Task: estimate the r2SCAN+rVV10 result for the (120) surface of Ti4MoTe4 (I4/m).
Answer: work function Φ 3.82 eV

Q: What does r2SCAN, with independent particles give for GaNi3Mn (C2/c, No. 15)?
A: The thin-film extinction coefficient (k) at λ = 248 nm is 2.15 and the Re(ñ) of the film at 248 nm is 1.72.